Calculated properties

Within r²SCAN+rVV10, the band of the symmetric N-H stretch of weakly hydrogen-bonded NH2 bonded to Si (the higher in wavenumber of 2 such; 4 modes per cell) on NH₂-terminated α-cristobalite SiO₂(101) (4.9 NH₂/nm²) (1.6 nm² cell) (remark: such values missed their lab check in r2SCAN+rVV10; one of several forms of this termination; rough for a hydrogen-bonded group) is found to have an anharmonic wavenumber ν̃_anh (Morse approximation) of 3301 cm-1. The band of the O-H stretch of hydrogen-bonded OH bonded to Si (9 modes per cell) on (0001) face of beta-Si₃N₄ carrying 6.0 OH sites and 6.0 NH sites per nm² (1.5 nm² cell) was studied in r²SCAN+rVV10 (remark: such values missed their lab check in r2SCAN+rVV10; rough for a hydrogen-bonded group), where its anharmonic wavenumber ν̃_anh (Morse approximation) equals 3395 cm-1.